DFT results

Calculations on NaMg2PBr2 [P-3m1] with G0W0@r2SCAN yield a theoretical excess of the least direct gap over the band gap by G0W0, before the exciton of 0.06 eV. Calculations on BaSi6ON8 [Imm2] with G0W0@r2SCAN yield a theoretical excess of the least direct gap over the band gap by G0W0, before the exciton of 0.09 eV. With G0W0@r2SCAN, we obtain for CaWO4 [I41/a] a theoretical excess of the least direct gap over the band gap by G0W0, before the exciton of 0.00 eV. With G0W0@r2SCAN, we obtain for Cs2NaInH6 [Fm-3m] a theoretical excess of the least direct gap over the band gap by G0W0, before the exciton of 0.41 eV.